Simulation summary

Task: estimate the LAK on r²SCAN geometries result for Cl-doped β-Ga2O3 (C2/m, 5.56% of O sites substituted, 3.2×10²¹ cm⁻³) (periodic array of neutral dopants, site beside 3 Ga (1 of them tetrahedral), at the undoped r2SCAN lattice, no spin-orbit coupling) (remark: the same calculation in HSE06 missed its lab check).
Answer: Burstein–Moss shift ΔEBM (undoped host, rigid bands, same electron concentration) 1.893 eV, rigid-band electron optical effective mass of the undoped host at equal carrier density 0.587 m_e and unscreened free-carrier plasma energy from rigid filling of the undoped host's conduction bands to the same electron concentration 2.73 eV

Q: What does PBEsol on HSE06 geometries give for vanadium (V, which isn't a vacancy) on Si's site in alpha-quartz SiO2 in P3221 (charge 0, spin 1/2, about C2 symmetry, nucleus: Si with 4 O at 1.61 to 1.62 Å, 3.14 Å from the atom with the most spin, mean of 2 alike)?
A: The atomic spin population (Voronoi partitioning) is 0.004 electrons.

Task: estimate the rev-vdW-DF2 result for HiPr-amd adsorbed on Ni-terminated δ-Ni2Si(100) (axes b < a < c) (HiPr-amd: N,N'-diisopropylacetamidine) (remark: this method missed its lab check).
Answer: adsorption energy E_ads (negative = bound) -2.01 eV and formation energy taking CH4(g), NH3(g) and H2(g) as reference states 4.68 eV

Q: What does r2SCAN give for a N monovacancy in aluminum nitride (net charge +3 e) (remark: such values missed their lab check)?
A: The mean initial-state N 1s binding energy shift from the pristine crystal for 3 atoms at 3.1 Å from the defect centre, 3rd highest in value of 3 inequivalent sets there is 1.45 eV, the mean initial-state N 1s binding energy shift from the pristine crystal for 5 atoms at 3.1 Å from the defect centre, 2nd highest in value of 3 inequivalent sets there is 1.66 eV, the initial-state N 1s core-level binding energy shift relative to pristine bulk, averaged over 3 atoms at 3.1 Å from the defect center (highest value among 3 inequivalent site types at that distance) is 1.79 eV and the ΔEB(N 1s) w.r.t. perfect bulk (initial-state approx., 1 atom, 4.8 Å from defect center) is 1.89 eV.

Task: estimate the r²SCAN+rVV10 result for NH3(ads) on β-Si3N4(0001), surface termination 6.0 NH2/nm² + 6.0 NH/nm² (molecular adsorption, coverage 0.67 nm⁻²) (remark: not checked against measurements).
Answer: adsorption energy (negative if bound) -0.30 eV

Task: estimate the r²SCAN+rVV10//rev-vdW-DF2 result for solid Hf(C9H27Si4)(NMe2)3 (C9H27Si4 has SMILES C[Si](C)(C)[Si-]([Si](C)(C)C)[Si](C)(C)C) (molecular solid crystallizing in R3c, primitive cell containing 2 formula units) (remark: the same calculation in rev-vdW-DF2 missed its lab check on differences between like compounds; melting and decomposition are ignored).
Answer: log10 VP (Pa, 25 °C) -6.4, log10 VP (Pa, 125 °C) -0.3, log10 VP (Pa, 175 °C) 1.7, log10 VP (Pa, 225 °C) 3.2 and temperature giving 1 Torr saturation vapor pressure over the solid 462 K

Task: estimate the LAK ΔSCF on r²SCAN geometries result for a Ga atom (neighbours O at 1.79, 1.82, 1.88 and 1.96 Å; nearest metal In at 2.93 Å; 3.06 Å from the defect) at an O vacancy (charge +2; the missing O was bonded to 1 In, 1 Ga and 1 Zn; nearest metals In at 2.8 Å, Zn at 2.9 Å, Ga at 3.1 Å, In at 3.3 Å and Ga at 3.5 Å) in amorphous In-Ga-Zn oxide (In:Ga:Zn = 2:3:1) (remark: not checked against measurements; a learned potential made the glass; includes a lasting rearrangement of the glass; without the cell's charged background, about 0.2 eV higher per unit of positive charge).
Answer: Ga 2p core-level binding energy shift relative to the Ga average in the defect-free film 0.45 eV

Task: estimate the ωB97M-V/SMD//B3LYP-D4 with 12 explicit outer waters result for the monocation [In(C7H3NO4)(H2O)4]⁺ in water solution (pentagonal bipyramidal, singlet, ligand bound by 2 carboxyl O and 1 ring N; ligand, in any protonation state: dipicolinate).
Answer: sum of IAO charges on the outer-shell water molecules 0.33 e